{"formula": "rhombohedral Ba1 Pb3", "sg": "R-3m, #166", "xc": "DFT (LDA)", "near-Fermi-level density of states (DOS, window half-width ≈ 0.4 eV) [states/eV per atom]": 0.476}
{"formula": "Nb6CN2", "sg": "P-31m", "case": "P-31m order with 33% unlike pairs", "xc": "DFT-PBEsol", "near-Fermi-level density of states (DOS, window half-width ≈ 0.4 eV) [states/eV per atom]": 0.378, "energy relative to the ordered P312 structure [meV/atom]": 5.898}
{"formula": "ZrNbCN", "sg": "P4mm", "case": "P4mm order with 17% unlike pairs", "xc": "optB88-vdW", "near-Fermi-level density of states (DOS, window half-width ≈ 0.4 eV) [states/eV per atom]": 0.383}
{"formula": "tetragonal Co2 Fe3 Ni7", "sg": "P-4m2, #115", "xc": "DFT-PBE", "near-Fermi-level density of states (DOS, window half-width ≈ 0.4 eV) [states/eV per atom]": 0.768, "spin polarisation near the Fermi level [%]": -50.15, "largest single-site spin moment (m_max) [μB]": 2.794}
{"formula": "tetragonal Cr1 Sb5 Zr10", "sg": "I422, #97", "case": "uniaxial [110] strain of +2%", "xc": "DFT (r2SCAN)", "near-Fermi-level density of states (DOS, window half-width ≈ 0.4 eV) [states/eV per atom]": 0.746}
{"formula": "orthorhombic Fe2 Pd1 Pt1", "sg": "Pmm2, #25", "case": "same cell size and shape as Fe2PtNi", "xc": "DFT (r2SCAN)", "near-Fermi-level density of states (DOS, window half-width ≈ 0.4 eV) [states/eV per atom]": 0.560, "spin polarisation near the Fermi level [%]": -48.30, "largest single-site spin moment (m_max) [μB]": 3.110}
{"formula": "trigonal Co1 Pt1 Ru1 Si6", "sg": "P3m1, #156", "xc": "revPBE", "near-Fermi-level density of states (DOS, window half-width ≈ 0.4 eV) [states/eV per atom]": 0.346}
{"formula": "monoclinic Al8 Cu3 Rh1", "sg": "C2, #5", "xc": "DFT (LDA)", "near-Fermi-level density of states (DOS, window half-width ≈ 0.4 eV) [states/eV per atom]": 0.364}
{"formula": "LuBa2Cu3O6", "sg": "P4/mmm", "case": "-2.4% biaxial strain in the (001) plane", "xc": "AM05", "remark": "doubtful: the average over energy may be far from the value at the Fermi level itself, and can even change the other way", "near-Fermi-level density of states (DOS, window half-width ≈ 0.4 eV) [states/eV per atom]": 0.358}
{"formula": "cubic Si1 V1", "sg": "F-43m, #216", "xc": "DFT-PBEsol", "near-Fermi-level density of states (DOS, window half-width ≈ 0.4 eV) [states/eV per atom]": 1.375, "spin polarisation near the Fermi level [%]": 34.82, "largest single-site spin moment (m_max) [μB]": 0.517}
{"formula": "WNb3S8", "sg": "P-6m2", "case": "+1% biaxial strain in the (0001) plane", "xc": "DFT (r2SCAN)", "remark": "doubtful", "near-Fermi-level density of states (DOS, window half-width ≈ 0.4 eV) [states/eV per atom]": 0.504}
{"formula": "tetragonal Mn1 Zn3", "sg": "P4/mmm, #123", "case": "(001)-plane biaxial strain: +0.8%", "xc": "DFT-PBEsol", "near-Fermi-level density of states (DOS, window half-width ≈ 0.4 eV) [states/eV per atom]": 0.412, "largest single-site spin moment (m_max) [μB]": 2.616, "strain energy per atom [meV/atom]": 0.440, "average in-plane normal stress (+ tensile, − compressive) [GPa]": 1.049, "observed": "unstrained Mn1 Zn3 (α): ordered moment 2.5 μB (for Mn, neutron diffraction)"}